Simulation summary

Compound, Space group, System, Theory, Remark, Result
BeCl2, Ibam, on the lattice of BeBr2, PBE+D3(BJ), -, average nearest-neighbor distance ⟨dNN⟩ 2.053 Å; average Cl-site bond length (2 nearest neighbors) 2.053 Å
hexagonal molybdenum mononitride (MoN), "P6_3/mmc, no. 194", at 4 GPa, PBE, -, ΔV/V -1.113 %
tetragonal SMoO6, "P4/mmm, no. 123", -, PBEsol, doubtful, density of states within about 0.2 eV of the Fermi energy 0.182 states/eV per atom
Hf2ZrTiO8, I-42m, -1% uniaxial strain along [110], PET-OMAD-S (machine-learned potential), -, volume 10.8 A^3/atom
monoclinic PbSi5Ge6, "C2, no. 5", -, PBEsol, -, average Pb-site bond length (4 nearest neighbors) 2.653 Å
rhombohedral ordered GeSe0.5Te0.5, "R-3m, no. 166", -, PBE, -, heat of formation -0.13 eV per atom
B2 TiZn, Pm-3m, -, MACE-MPA-0 (machine-learned potential), -, volume 15.5 A^3/atom
rhombohedral BiSb3SeTe5, "R3m, no. 160", -, LDA, doubtful: the gap is so narrow that the bands may be crossed or inverted, computed energy gap 0.06 eV